Computed values

crystal & symmetry & system & functional & remark & result \\
\hline
Sc-Os-Ru-Co compound Sc$_{4}$Os$_{3}$Ru$_{3}$Co$_{2}$ & R-3m, rhombohedral & 1 + 1 superlattice & LDA+SOC & - & density of states N(E) averaged over approximately E$_{F}$ ± 0.4 eV 1.076 states/eV per atom; largest local spin magnetic moment μ$_{spin}$ 0.217 μB; magnitude of the largest atomic orbital magnetic moment 0.020 μB \\
TiSeS & Imma, orthorhombic & 1 + 1 superlattice & GFN1-xTB (tight binding) & doubtful: it relaxed to a cell whose proportions differ from the given one's by over 8% & cell volume per atom 19.5 Å^3/atom \\
Sr-Li-In-Sn compound SrLiIn$_{2}$Sn & I4mm, tetragonal & - & r²SCAN+SOC & - & density of states N(E) averaged over approximately E$_{F}$ ± 0.4 eV 0.189 states/eV per atom \\
PrCuO3 & R-3c & - & MS-PBEl & - & magnetic moment per atom 0.38 Bohr magnetons per atom \\
strontium calcium magnesium hydride (SrCaMgH$_{6}$) & P3m1, trigonal & 1 + 1 superlattice & DFT-r2SCAN & - & formation energy per atom -0.51 eV atom⁻¹ \\
iron tungsten phosphide (FeWP$_{2}$) & P6$_{3}$/mmc, hexagonal & - & PBEsol+DMFT & - & highest long-lived on-site d-electron moment in the paramagnetic (PM) phase 0.341 μB; instantaneous d-shell moment (maximum over sites) 1.645 μB; quasiparticle mass renormalization 1.358 \\
Au-Cu-Pd-In compound Au$_{6}$CuPdIn$_{2}$ & P3m1, trigonal & 1 + 1 superlattice & optB86b-vdW & - & density of states N(E) averaged over approximately E$_{F}$ ± 0.4 eV 0.360 states/eV per atom \\
Hf2Ti2Fe3Ir & P4mm & 2 + 2 superlattice & PBEsol+SOC & - & largest local spin magnetic moment μ$_{spin}$ 0.546 μB; magnitude of the largest atomic orbital magnetic moment 0.010 μB \\
Sr$_{2}$SiGeO$_{6}$ & P4/mmm, tetragonal & 1 + 1 superlattice & DFT-r2SCAN & - & conduction-band effective mass 0.26 mₑ \\
AgLaPdPtAl2 & P2/m & 1 + 1 superlattice & optB88-vdW & - & density of states N(E) averaged over approximately E$_{F}$ ± 0.4 eV 0.526 states/eV per atom \\
Ta-Nb-Ir compound TaNbIr$_{6}$ & P-6m2, hexagonal & 1 + 1 superlattice & PBEsol+DMFT & - & highest long-lived on-site d-electron moment in the paramagnetic (PM) phase 0.030 μB; instantaneous d-shell moment (maximum over sites) 1.700 μB; quasiparticle mass renormalization 1.005 \\
strontium calcium oxide (SrCaO$_{2}$) & R-3m, rhombohedral & 1 + 1 superlattice & DFT-PBEsol & - & cell volume per atom 15.2 Å^3/atom \\
Sb2SSe2 & - & sheet, two layers, parallel, Se over S & r²SCAN+D4 & - & electron affinity 4.84 eV \\
Co-Cu-Ag compound Co$_{4}$CuAg & P4/mmm, tetragonal & 1 + 1 superlattice & DFT-PBEsol & - & formation energy per atom 0.21 eV atom⁻¹ \\
hafnium germanate (HfGeO$_{4}$) & I4$_{1}$/amd, tetragonal & - & DFT-HSE06 & - & crystal density 7.605 g/cm³; mean nearest-neighbor separation 1.798 angstrom; unit-cell edge length a 6.645 angstrom; c lattice constant 6.233 angstrom; average nearest-neighbor distance around Ge (CN = 4) 1.737 angstrom \\
SnPbSb2O4ICl & Cm & 2 + 2 superlattice & MS2 & - & conduction-band effective mass 0.37 mₑ \\